We ran DFT (PBE) on RbTe (#194) and found that its net moment is 0.00 μB/atom.
We ran DFT (r2SCAN) on Na2AgCd5 (I4/mmm) and found that its net moment is 0.00 μB/atom.
We ran DFT (r2SCAN) on BeZnSi₂O₆ (#21) and found that its net moment is 0.00 μB/atom.
We ran r2SCAN+rVV10 on LiTlSb2 (P4/mmm) and found that its net moment is 0.00 μB/atom.
When Pd₆SbTe₂ (#107) is calculated with DFT (r2SCAN), the net moment is 0.00 μB/atom.
We ran DFT (r2SCAN) on Zr2In2Pb5C (R-3m) and found that its net moment is 0.00 μB/atom.
When InIr₂Sc (#225) is calculated with DFT (r2SCAN), the net moment is 0.00 μB/atom.
When YbNiPF (P4/nmm) is calculated with DFT (r2SCAN), the net moment is 0.00 μB/atom.